Calculated properties

formula  system  method  remark  result
amorphous InGaZnO₄ with 6.9 OH/nm²  band of the bend of OH bonded to Ga and In (the highest in wavenumber of 3 such; one mode per cell) at the reacting site before the step O-H* + O-SiH2(NEt2)* → (O)2SiH2* + HNEt2 (earlier: SiH2(NEt2)2 binds at O-H and loses NEt2 as HNEt2), cell area 1.2 nm²  GGA-PBEsol  not checked against measurements; one small patch, and a learned potential made the glass; rough, from few k-points  infrared intensity (per cell, summed over both in-plane directions) 36 km/mol
low-cristobalite SiO₂(101) (single-silanol coverage: 4.9 nm⁻²)  band of the bend of OH bonded to Si (the higher in wavenumber of 2 such; one mode per cell) at the reacting site after the step O-HfI3* + NH3 → O-HfI2(NH2)* + HI (earlier: HfI4 binds at O-H and loses I as HI), cell area 1.6 nm²  GGA-PBEsol  not checked against measurements; another conformer than in r2SCAN+rVV10; the product may have lower forms  infrared intensity (per cell, field normal to the surface) 12 km/mol
clean Ru(0001)  band of the Mo-O stretch of O bonded to Mo and Ru (one mode per cell) at the reacting site after the step MoO2Cl* → MoO2* + Cl* (earlier: MoO2Cl2 dissociates at its bond to Cl), cell area 1.0 nm²  r²SCAN+rVV10  not checked against measurements; the product may have lower forms  infrared intensity (per cell, field normal to the surface) 0.2 km/mol
(1̄11)-oriented monoclinic HfO₂ with a bare surface  band of the antisymmetric Si-C stretch of CH3 bonded to Si (mixed with the rock of CH3 bonded to Si; skeletal bend at Si bonded to two C, N and O; one mode per cell) at the reacting site after the step SiMe2(NMe2)2 → SiMe2(NMe2)* + NMe2*, cell area 1.3 nm²  r²SCAN+rVV10  not checked against measurements; the product may have lower forms  infrared intensity (per cell, field normal to the surface) 1.3 km/mol
clean Si(001)-(2×1) surface  band of the Sn-H stretch of SnH bonded to three Si (one mode per cell) at the reacting site after the step GeH4(g) → GeH3* + H* (at the two atoms of one dimer (bare Si and bare Sn)), cell area 2.4 nm²  rev-vdW-DF2  not checked against measurements; the product may have lower forms  infrared intensity (per cell, field normal to the surface) 32 km/mol
hydroxylated (0001) surface of α-Al₂O₃ at a bridging OH coverage of 15.3 nm⁻²  band of the rock of CH3 bonded to N (mixed with the antisymmetric deformation of CH3 bonded to N; the highest in wavenumber of 3 such; one mode per cell) at the reacting site before the step O-H* + O-SiMe2(NMe2)* → (O)2SiMe2* + HNMe2 (earlier: SiMe2(NMe2)2 binds at O-H and loses NMe2 as HNMe2), cell area 1.4 nm²  r²SCAN+rVV10  not checked against measurements  infrared intensity (per cell, field normal to the surface) 4.5 km/mol
β-Si₃N₄(0001) with 6.0 NH₂/nm² and 6.0 NH/nm²  band of the N-H stretch of hydrogen-bonded NH2 bonded to Hf and Si (the lower in wavenumber of 2 such; one mode per cell) at the reacting site after the step N-HfCl3* + NH3 → N-HfCl2(NH2)* + HCl (earlier: HfCl4 binds at N-H and loses Cl as HCl), cell area 1.5 nm²  GGA-PBEsol  not checked against measurements; the product may have lower forms; rough, from few k-points  infrared intensity (per cell, summed over both in-plane directions) 450 km/mol
clean Cu(100)  band of the skeletal bend at N bonded to two C and two Cu (mixed with the rock of CH3 bonded to N; symmetric Cu-N stretch of N bonded to two C and two Cu; one mode per cell) at the reacting site after the step SiMe3(NMe2) → SiMe3* + NMe2*, cell area 1.0 nm²  rev-vdW-DF2  not checked against measurements; the product may have lower forms  infrared intensity (per cell, field normal to the surface) 0.3 km/mol
clean Mo(110)  band of the rock of CH3 bonded to Mo and Si (the 3rd highest in wavenumber of 3 such; one mode per cell) at the reacting site before the step Cl* + SiMe3* → SiMe3Cl (earlier: SiMe3Cl dissociates at its bond to Cl), cell area 1.1 nm²  r²SCAN+rVV10  not checked against measurements  infrared intensity (per cell, field normal to the surface) 0.0 km/mol
bare Ir(111)  band of the bend of CH bonded to two C and Pt (mixed with the bend of CH bonded to two C and Ir; C-C stretch of CH bonded to two C and Pt; the 2nd highest in wavenumber of 4 such; one mode per cell) at the reacting site after the step Pt(MeCp)Me3 → Pt(MeCp)Me2* + Me*, 1.0 nm² cell  r²SCAN+rVV10  not checked against measurements; other bonds also changed, which the equation doesn't show; the product may have lower forms  infrared intensity (per cell, field normal to the surface) 0.0 km/mol